{"formula": "ZrTi2Ni", "sg": "Cmcm", "xc": "r²SCAN", "remark": "metallic, and in good metals electrons carry most of the heat", "electronic thermal conductivity LσT at 300 K (Wiedemann–Franz) [W/(m K)]": 16, "K/G": 2.75, "longitudinal acoustic velocity [km s⁻¹]": 5.58, "shear wave velocity [km s⁻¹]": 2.76, "average elastic wave velocity v_m [km s⁻¹]": 3.10, "θ_Debye [K]": 359, "minimum lattice contribution to the thermal conductivity [W/(m K)]": 0.94}